Relaxed structures from a DFT study of interstitial Zr at the Frank partial of vacancy type in Si (Fd-3m)

They can include metastable forms and reference structures, such as a clean host or a free molecule. Learned potentials proposed many of the starting structures, and made any amorphous part.

The defect in the dipole's cell (Si616Zr), relaxed in r2SCAN:
617
Lattice="21.269 -20.057 -2.2998 19.0102 20.057 1.6686 0 0 15.3992" pbc="T T T"
Si 34.008 -6.028 -0.551
Si 29.528 -3.314 -0.642
Si 36.238 -2.777 -0.578
Si 36.25 -0.379 -0.582
Si 31.852 -7.08 -0.535
Si 33.989 -3.616 -0.538
Si 23.003 -13.393 -0.353
Si 23.026 -11.045 -0.362
Si 29.718 -10.622 -0.444
Si 25.252 -10.188 -0.394
Si 25.271 -7.837 -0.401
Si 20.737 -7.296 -0.36
Si 27.459 -6.866 -0.442
Si 20.717 -4.994 -0.363
Si 27.455 -4.51 -0.447
Si 22.915 -4.233 -0.376
Si 18.593 -1.134 -0.387
Si 18.454 -17.266 -0.313
Si 20.724 -16.522 -0.33
Si 20.75 -14.173 -0.329
Si 16.24 -13.251 -0.282
Si 16.227 -10.905 -0.283
Si 18.503 -10.314 -0.322
Si 18.502 -8.004 -0.336
Si 14.017 -6.866 -0.29
Si 14.031 -4.534 -0.329
Si 16.337 -4.165 -0.348
Si 22.694 -1.958 -0.334
Si 24.788 -1.135 -0.297
Si 11.762 -9.689 -0.185
Si 11.727 -7.307 -0.156
Si 24.725 1.135 -0.234
Si 26.97 1.455 -0.17
Si 7.352 -6.047 -0.077
Si 7.386 -3.633 -0.034
Si 9.656 -2.884 -0.042
Si 0.575 0.39 0.037
Si 2.82 -0.387 0.055
Si 7.314 0.432 0.139
Si 9.548 -0.353 0.246
Si 29.728 -0.598 1.183
Si 13.181 -1.363 1.273
Si 39.711 -0.38 1.321
Si 37.472 0.405 1.313
Si 30.707 -6.342 1.384
Si 30.643 -3.906 1.391
Si 32.814 -2.802 1.388
Si 15.459 -1.139 1.424
Si 32.982 -0.314 1.429
Si 32.992 3.813 1.413
Si 32.988 6.19 1.433
Si 26.375 -13.274 1.542
Si 26.396 -10.902 1.527
Si 28.579 -9.912 1.485
Si 28.608 -7.531 1.478
Si 24.119 -7.159 1.534
Si 24.115 -4.83 1.537
Si 26.313 -3.915 1.519
Si 15.439 1.125 1.522
Si 30.713 3.251 1.5
Si 28.554 7.409 1.487
Si 28.519 9.783 1.52
Si 21.869 -17.29 1.594
Si 24.126 -16.497 1.581
Si 17.353 -14.085 1.634
Si 24.146 -14.136 1.57
Si 19.623 -13.406 1.604
Si 19.636 -11.069 1.599
Si 21.886 -10.317 1.569
Si 21.894 -7.986 1.56
Si 15.114 -7.718 1.632
Si 17.404 -7.226 1.593
Si 17.418 -4.932 1.578
Si 19.635 -4.221 1.567
Si 12.961 -3.648 1.596
Si 19.598 -1.917 1.551
Si 26.015 -1.623 1.604
Si 21.74 -1.152 1.602
Si 17.546 1.949 1.59
Si 23.961 4.184 1.639
Si 26.264 4.582 1.629
Si 26.274 6.919 1.608
Si 21.791 8.036 1.646
Si 24.08 10.98 1.617
Si 24.09 13.341 1.632
Si 12.854 -10.588 1.728
Si 15.13 -10.054 1.651
Si 27.566 0.154 1.677
Si 21.708 1.149 1.656
Si 23.856 1.911 1.728
Si 17.365 4.228 1.671
Si 12.781 4.411 1.738
Si 19.566 5.004 1.655
Si 19.552 7.311 1.671
Si 14.992 7.808 1.716
Si 15.018 10.17 1.727
Si 21.8 10.356 1.651
Si 17.246 11.044 1.693
Si 17.267 13.397 1.7
Si 19.525 14.184 1.674
Si 19.549 16.535 1.688
Si 21.826 17.286 1.674
Si 8.409 -6.982 1.834
Si 10.654 -6.357 1.796
Si 10.657 -3.942 1.842
Si 12.808 6.786 1.758
Si 10.567 10.576 1.777
Si 3.969 -3.555 1.922
Si 6.24 -2.804 1.908
Si 10.698 3.135 1.935
Si 6.235 3.649 1.941
Si 6.245 6.04 1.915
Si 8.425 7.035 1.88
Si 6.195 -0.393 2.038
Si 3.959 0.401 1.992
Si 3.999 2.793 1.955
Si 10.564 0.674 2.227
Si 31.1 1.014 2.169
Si 12.606 -0.116 3.14
Si 31.846 -7.076 3.312
Si 34.008 -6.03 3.287
Si 33.993 -3.617 3.285
Si 36.257 -2.784 3.264
Si 36.431 -0.394 3.266
Si 34.255 0.451 3.268
Si 34.093 2.881 3.316
Si 36.351 3.607 3.293
Si 29.716 -10.62 3.408
Si 27.44 -6.904 3.417
Si 27.452 -4.565 3.441
Si 29.475 -3.331 3.365
Si 16.452 -1.898 3.371
Si 14.228 1.581 3.44
Si 29.653 4.219 3.398
Si 29.625 6.57 3.429
Si 31.901 7.097 3.375
Si 18.467 -17.267 3.544
Si 20.732 -16.522 3.527
Si 20.752 -14.174 3.527
Si 23.003 -13.398 3.501
Si 23.022 -11.052 3.491
Si 18.507 -10.311 3.53
Si 25.246 -10.204 3.46
Si 18.508 -7.999 3.516
Si 25.259 -7.858 3.455
Si 20.745 -7.289 3.491
Si 20.731 -4.984 3.488
Si 14.033 -4.533 3.523
Si 16.339 -4.165 3.503
Si 22.934 -4.223 3.474
Si 22.759 -1.94 3.522
Si 18.593 -1.134 3.468
Si 18.552 1.165 3.518
Si 27.385 3.691 3.53
Si 25.182 7.778 3.538
Si 25.173 10.123 3.536
Si 27.442 10.692 3.472
Si 16.244 -13.252 3.567
Si 16.23 -10.904 3.569
Si 14.019 -6.863 3.564
Si 24.878 -1.143 3.555
Si 24.925 1.122 3.634
Si 20.697 1.934 3.571
Si 13.981 3.864 3.637
Si 20.662 4.24 3.575
Si 16.168 4.821 3.606
Si 22.881 4.959 3.564
Si 16.161 7.148 3.63
Si 22.895 7.258 3.567
Si 18.387 7.996 3.601
Si 18.4 10.328 3.61
Si 20.654 11.097 3.582
Si 20.675 13.436 3.592
Si 16.119 14.141 3.628
Si 22.953 14.139 3.566
Si 16.132 16.506 3.634
Si 18.397 17.3 3.617
Si 11.763 -9.684 3.673
Si 11.729 -7.303 3.698
Zr 29.267 -0.641 3.718
Si 27.225 1.359 3.739
Si 11.671 7.48 3.694
Si 11.703 9.867 3.696
Si 13.873 10.892 3.658
Si 13.888 13.274 3.661
Si 7.352 -6.046 3.776
Si 7.385 -3.632 3.817
Si 9.655 -2.883 3.809
Si 9.565 6.308 3.805
Si 2.822 -0.385 3.906
Si 0.578 0.391 3.89
Si 7.369 2.866 3.87
Si 9.552 3.881 3.853
Si 7.31 0.433 3.989
Si 9.545 -0.351 4.096
Si 31.107 0.915 4.636
Si 13.174 -1.362 5.121
Si 33.043 -0.366 5.122
Si 32.83 -2.842 5.206
Si 39.745 -0.382 5.198
Si 37.522 0.405 5.198
Si 30.743 3.216 5.237
Si 28.577 -9.923 5.345
Si 28.604 -7.548 5.338
Si 30.723 -6.409 5.271
Si 30.686 -4.008 5.254
Si 15.451 -1.138 5.271
Si 33.011 3.806 5.253
Si 32.99 6.189 5.286
Si 24.128 -16.498 5.436
Si 24.146 -14.139 5.424
Si 26.374 -13.278 5.396
Si 26.394 -10.909 5.382
Si 21.878 -10.325 5.421
Si 21.888 -7.994 5.414
Si 17.399 -7.233 5.444
Si 24.112 -7.169 5.388
Si 17.417 -4.937 5.428
Si 24.099 -4.842 5.399
Si 19.636 -4.224 5.415
Si 26.294 -3.944 5.382
Si 12.959 -3.647 5.446
Si 19.614 -1.919 5.396
Si 21.761 -1.154 5.444
Si 15.434 1.126 5.369
Si 17.541 1.951 5.434
Si 26.28 6.902 5.449
Si 28.551 7.43 5.382
Si 28.516 9.797 5.396
Si 21.873 -17.292 5.451
Si 17.336 -14.106 5.486
Si 19.61 -13.418 5.457
Si 19.627 -11.08 5.452
Si 15.118 -10.072 5.502
Si 15.109 -7.731 5.484
Si 26.089 -1.642 5.466
Si 21.751 1.147 5.482
Si 23.913 1.9 5.547
Si 17.364 4.229 5.519
Si 23.97 4.178 5.479
Si 26.276 4.556 5.457
Si 19.565 5.006 5.503
Si 19.551 7.312 5.519
Si 21.79 8.038 5.495
Si 21.799 10.357 5.5
Si 17.246 11.044 5.541
Si 24.079 10.981 5.468
Si 24.089 13.343 5.483
Si 17.27 13.397 5.546
Si 19.527 14.186 5.523
Si 19.554 16.536 5.535
Si 21.829 17.289 5.523
Si 12.843 -10.612 5.581
Si 10.652 -6.356 5.648
Si 12.778 4.414 5.587
Si 12.805 6.789 5.605
Si 14.991 7.808 5.563
Si 15.018 10.168 5.572
Si 10.566 10.58 5.627
Si 8.405 -6.978 5.691
Si 10.655 -3.942 5.693
Si 8.424 7.037 5.732
Si 3.969 -3.553 5.773
Si 6.24 -2.802 5.759
Si 27.715 0.061 5.833
Si 3.957 0.401 5.846
Si 3.998 2.793 5.807
Si 10.696 3.137 5.784
Si 6.234 3.649 5.793
Si 6.245 6.04 5.766
Si 6.194 -0.392 5.89
Si 10.56 0.676 6.077
Si 29.815 -0.895 6.563
Si 12.602 -0.116 6.989
Si 34.023 -6.048 7.127
Si 34.022 -3.641 7.102
Si 36.267 -2.788 7.104
Si 36.351 -0.392 7.089
Si 34.134 0.43 7.073
Si 36.328 3.585 7.143
Si 31.871 -7.115 7.177
Si 29.507 -3.252 7.153
Si 16.449 -1.899 7.212
Si 34.063 2.852 7.163
Si 29.653 4.044 7.229
Si 31.887 7.063 7.227
Si 23.021 -11.051 7.342
Si 29.719 -10.628 7.264
Si 25.247 -10.196 7.311
Si 25.267 -7.846 7.308
Si 20.73 -7.304 7.342
Si 27.45 -6.874 7.27
Si 20.715 -4.997 7.341
Si 27.469 -4.52 7.296
Si 16.335 -4.167 7.35
Si 22.916 -4.233 7.329
Si 18.59 -1.135 7.304
Si 18.563 1.165 7.349
Si 14.222 1.582 7.285
Si 29.637 6.45 7.265
Si 27.438 10.699 7.335
Si 18.448 -17.275 7.395
Si 20.719 -16.528 7.377
Si 20.745 -14.179 7.377
Si 22.999 -13.399 7.351
Si 16.189 -13.316 7.416
Si 16.198 -10.953 7.418
Si 18.48 -10.341 7.38
Si 18.491 -8.023 7.367
Si 14.014 -6.87 7.413
Si 14.029 -4.538 7.372
Si 22.776 -1.949 7.362
Si 24.897 -1.135 7.408
Si 20.711 1.933 7.393
Si 27.355 3.669 7.38
Si 20.663 4.239 7.418
Si 22.884 4.953 7.405
Si 22.895 7.254 7.412
Si 25.182 7.767 7.38
Si 18.386 7.997 7.449
Si 25.173 10.116 7.382
Si 20.653 11.098 7.431
Si 20.675 13.437 7.441
Si 22.952 14.141 7.416
Si 11.758 -9.697 7.521
Si 11.724 -7.313 7.547
Si 24.889 1.133 7.501
Si 13.98 3.865 7.484
Si 16.167 4.823 7.454
Si 16.16 7.149 7.478
Si 11.671 7.479 7.544
Si 11.704 9.865 7.545
Si 18.4 10.329 7.459
Si 13.875 10.887 7.503
Si 13.894 13.268 7.498
Si 16.124 14.136 7.478
Si 16.143 16.5 7.478
Si 18.406 17.298 7.467
Si 7.349 -6.043 7.629
Si 7.383 -3.629 7.669
Si 9.654 -2.882 7.659
Si 27.173 1.364 7.681
Si 7.369 2.866 7.721
Si 9.552 3.881 7.704
Si 9.565 6.308 7.656
Si 2.832 -0.387 7.77
Si 0.593 0.389 7.761
Si 7.309 0.433 7.842
Si 9.545 -0.351 7.948
Si 30.739 0.29 8.632
Si 32.972 -0.437 8.931
Si 30.72 -3.946 9.044
Si 32.892 -2.88 9.033
Si 13.176 -1.362 8.969
Si 39.704 -0.383 9.04
Si 37.459 0.396 9.034
Si 30.725 -6.368 9.09
Si 15.454 -1.138 9.116
Si 30.631 2.875 9.062
Si 32.891 3.66 9.092
Si 32.923 6.083 9.13
Si 26.374 -13.274 9.246
Si 26.398 -10.901 9.23
Si 28.58 -9.911 9.193
Si 28.611 -7.527 9.182
Si 24.111 -7.162 9.237
Si 24.099 -4.834 9.248
Si 26.287 -3.905 9.223
Si 19.601 -1.926 9.231
Si 15.436 1.127 9.207
Si 28.557 7.373 9.211
Si 28.52 9.759 9.236
Si 21.865 -17.293 9.299
Si 24.123 -16.499 9.285
Si 17.318 -14.123 9.334
Si 24.146 -14.137 9.272
Si 19.596 -13.427 9.304
Si 19.619 -11.089 9.3
Si 21.872 -10.327 9.27
Si 15.104 -10.091 9.349
Si 21.885 -7.996 9.264
Si 15.098 -7.747 9.331
Si 17.388 -7.244 9.292
Si 17.404 -4.946 9.276
Si 19.62 -4.232 9.264
Si 12.959 -3.647 9.294
Si 21.744 -1.158 9.272
Si 21.705 1.142 9.327
Si 17.543 1.951 9.267
Si 23.959 4.175 9.326
Si 26.265 4.554 9.31
Si 19.565 5.006 9.348
Si 26.273 6.895 9.296
Si 21.789 8.036 9.341
Si 21.798 10.356 9.348
Si 24.078 10.98 9.314
Si 24.088 13.342 9.331
Si 12.83 -10.639 9.425
Si 26.072 -1.609 9.352
Si 23.852 1.9 9.397
Si 17.364 4.229 9.366
Si 12.781 4.41 9.436
Si 19.55 7.312 9.366
Si 14.993 7.806 9.413
Si 15.02 10.167 9.421
Si 17.248 11.041 9.392
Si 17.272 13.394 9.397
Si 19.528 14.183 9.374
Si 19.554 16.533 9.388
Si 21.829 17.287 9.376
Si 8.407 -6.987 9.534
Si 10.652 -6.359 9.495
Si 10.656 -3.943 9.541
Si 12.809 6.785 9.454
Si 10.577 10.552 9.492
Si 3.967 -3.556 9.625
Si 6.238 -2.802 9.611
Si 10.699 3.135 9.633
Si 6.236 3.647 9.646
Si 6.246 6.037 9.619
Si 8.426 7.031 9.586
Si 6.196 -0.392 9.746
Si 27.697 0.084 9.656
Si 3.96 0.4 9.706
Si 4 2.791 9.66
Si 10.568 0.675 9.927
Si 29.736 -0.703 10.574
Si 12.613 -0.114 10.839
Si 29.582 -3.18 10.95
Si 36.291 -0.393 10.939
Si 34.046 0.403 10.911
Si 31.869 -7.107 10.999
Si 34.026 -6.055 10.981
Si 34.027 -3.656 10.967
Si 36.262 -2.79 10.956
Si 34.024 2.821 11.007
Si 36.297 3.569 10.989
Si 29.628 3.949 11.044
Si 29.72 -10.629 11.107
Si 27.475 -6.823 11.114
Si 27.494 -4.444 11.124
Si 16.449 -1.901 11.058
Si 18.59 -1.136 11.148
Si 14.238 1.582 11.136
Si 29.625 6.384 11.1
Si 31.865 7.028 11.066
Si 18.435 -17.274 11.24
Si 20.712 -16.527 11.223
Si 20.744 -14.177 11.222
Si 23 -13.392 11.198
Si 23.027 -11.041 11.188
Si 18.475 -10.345 11.228
Si 25.257 -10.177 11.157
Si 18.485 -8.027 11.214
Si 25.283 -7.819 11.153
Si 20.722 -7.31 11.19
Si 20.703 -5.004 11.187
Si 14.027 -4.54 11.22
Si 16.332 -4.169 11.2
Si 22.899 -4.236 11.172
Si 22.713 -1.957 11.207
Si 24.816 -1.141 11.239
Si 18.533 1.163 11.196
Si 20.671 1.934 11.236
Si 27.321 3.661 11.243
Si 25.179 7.774 11.224
Si 25.171 10.119 11.228
Si 27.442 10.684 11.172
Si 16.183 -13.319 11.265
Si 16.193 -10.957 11.266
Si 14.012 -6.873 11.26
Si 24.805 1.126 11.346
Si 13.983 3.864 11.335
Si 20.658 4.24 11.267
Si 16.169 4.821 11.305
Si 22.877 4.958 11.252
Si 16.161 7.149 11.33
Si 22.892 7.257 11.259
Si 18.388 7.994 11.301
Si 18.399 10.328 11.312
Si 20.653 11.095 11.282
Si 13.9 13.265 11.349
Si 20.674 13.435 11.294
Si 16.127 14.136 11.327
Si 22.951 14.138 11.267
Si 16.141 16.5 11.328
Si 18.402 17.297 11.317
Si 11.757 -9.702 11.364
Si 11.723 -7.316 11.393
Si 11.679 7.462 11.398
Si 11.717 9.842 11.4
Si 13.88 10.884 11.354
Si 7.351 -6.046 11.473
Si 7.385 -3.632 11.515
Si 9.656 -2.883 11.508
Si 27.076 1.367 11.484
Si 9.569 6.301 11.507
Si 2.81 -0.388 11.618
Si 0.559 0.387 11.608
Si 7.373 2.864 11.572
Si 9.556 3.876 11.555
Si 7.317 0.432 11.692
Si 9.551 -0.352 11.797
Si 30.696 0.332 12.633
Si 13.184 -1.362 12.819
Si 32.93 -0.432 12.826
Si 30.733 -6.384 12.917
Si 30.738 -3.969 12.864
Si 32.89 -2.878 12.898
Si 39.671 -0.381 12.893
Si 37.41 0.396 12.89
Si 32.878 3.663 12.942
Si 28.581 -9.911 13.033
Si 28.613 -7.528 13.022
Si 15.462 -1.138 12.968
Si 30.61 2.893 12.953
Si 32.916 6.084 12.976
Si 28.557 7.364 13.043
Si 21.867 -17.29 13.142
Si 24.125 -16.497 13.129
Si 24.146 -14.135 13.118
Si 26.375 -13.273 13.091
Si 19.625 -11.081 13.146
Si 26.398 -10.9 13.076
Si 21.878 -10.323 13.116
Si 21.887 -7.992 13.109
Si 17.391 -7.239 13.141
Si 24.112 -7.158 13.081
Si 17.406 -4.943 13.126
Si 24.095 -4.832 13.084
Si 19.622 -4.23 13.115
Si 26.277 -3.892 13.058
Si 12.961 -3.646 13.144
Si 19.584 -1.925 13.087
Si 21.722 -1.156 13.13
Si 15.443 1.126 13.067
Si 17.55 1.949 13.132
Si 26.266 6.915 13.144
Si 28.52 9.752 13.075
Si 17.327 -14.107 13.182
Si 19.604 -13.419 13.151
Si 15.111 -10.08 13.198
Si 15.101 -7.738 13.179
Si 25.973 -1.608 13.18
Si 21.65 1.144 13.174
Si 23.779 1.915 13.226
Si 17.365 4.227 13.218
Si 23.949 4.185 13.179
Si 26.252 4.584 13.155
Si 19.567 5.003 13.202
Si 19.552 7.31 13.219
Si 21.791 8.034 13.193
Si 21.799 10.354 13.199
Si 17.247 11.044 13.245
Si 24.079 10.977 13.165
Si 24.089 13.34 13.181
Si 19.525 14.184 13.226
Si 19.547 16.535 13.242
Si 21.824 17.286 13.227
Si 12.835 -10.625 13.272
Si 10.654 -6.358 13.343
Si 12.784 4.406 13.29
Si 12.812 6.78 13.31
Si 14.994 7.808 13.267
Si 15.018 10.172 13.277
Si 10.575 10.555 13.324
Si 17.267 13.398 13.252
Si 8.408 -6.983 13.379
Si 10.658 -3.942 13.39
Si 27.57 0.093 13.44
Si 8.426 7.029 13.432
Si 3.968 -3.556 13.473
Si 6.24 -2.804 13.459
Si 3.961 0.4 13.545
Si 4 2.791 13.506
Si 10.701 3.133 13.485
Si 6.236 3.647 13.493
Si 6.246 6.037 13.466
Si 6.197 -0.394 13.589
Si 10.57 0.672 13.778
Si 29.517 -0.915 14.295
Si 12.613 -0.117 14.69
Si 33.991 0.448 14.809
Si 36.306 3.584 14.84
Si 16.452 -1.897 14.917
Si 34.026 2.867 14.862
Si 29.63 3.999 14.914
Si 29.627 6.42 14.949
Si 31.875 7.048 14.915
Si 14.236 1.579 14.99
Si 27.441 10.691 15.012
Si 18.549 1.165 15.066
Si 20.693 1.934 15.119
Si 27.317 3.725 15.088
Si 20.66 4.239 15.123
Si 22.879 4.957 15.113
Si 22.894 7.256 15.115
Si 25.181 7.774 15.083
Si 25.173 10.12 15.082
Si 20.654 11.095 15.132
Si 20.675 13.435 15.143
Si 22.952 14.138 15.116
Si 13.984 3.861 15.188
Si 16.17 4.82 15.156
Si 16.163 7.148 15.181
Si 11.674 7.475 15.246
Si 18.389 7.994 15.151
Si 11.707 9.861 15.248
Si 18.4 10.327 15.162
Si 13.874 10.893 15.211
Si 13.888 13.277 15.216
Si 16.118 14.142 15.183
Si 16.125 16.508 15.19
Si 18.39 17.299 15.172
Si 7.372 2.864 15.42
Si 9.555 3.878 15.403
Si 9.568 6.304 15.355
